Compound  Symmetry  Method  Formation energy [eV/atom]  experiment
Y4Zr3O12  P-1  DFT (r2SCAN)  -3.84  -
Ni5Ir3  Cmmm  DFT (PBEsol)  0.03  -
CaCuF4  I4/mcm  r²SCAN+U+rVV10  -3.10  -
ZnMn11O16  C222  r²SCAN+U  -2.04  -
alpha-Fe2O3  -  r²SCAN+U  -1.70  formation enthalpy = -824.2 kJ/mol
CeMnNi4  F-43m  DFT (r2SCAN)  -0.31  -
NH4Fe(SO4)2  R3  r²SCAN+U+rVV10  -1.30  -
TlPbSe2  Cmcm  r²SCAN+rVV10  -0.43  -
KZnP  P63/mmc  DFT (r2SCAN)  -0.59  -
AlIr2O6  P321  DFT (r2SCAN)  -1.51  -
BaIn6  P4/nbm  DFT (r2SCAN)  -0.34  -
Cu3AsS4  I-42m  hybrid DFT (HSE06)  -0.30  Cu3AsS4 (phase not stated): formation enthalpy = -172.2 kJ/mol (298 K, EMF)
Co8Pt3  C2/m  DFT (r2SCAN)  -0.07  -
SrCo4As12  Im-3  DFT (r2SCAN)  -0.35  -
Ni8GeSi7  P-1  DFT (r2SCAN)  -0.44  -
Zr4C3N  R-3m  DFT (r2SCAN)  -1.28  -
MgFe2Cr3O8  R3m  r²SCAN+U  -2.25  -
MgZn3S4  I-42m  HSEsol  -1.12  -
spinel Y2MgS4  Fd-3m  DFT (r2SCAN)  -2.19  -
TiRuO4  Cmmm  DFT (r2SCAN)  -2.20  -
SrCaMnO4  I4mm  DFT (r2SCAN)  -2.78  -
Ca3Ir2Ga2  Pbcm  DFT (r2SCAN)  -0.65  -
CuGaSnS4  I-4  DFT (r2SCAN)  -0.59  -
Fe3Si2  R-3m  DFT (r2SCAN)  -0.18  -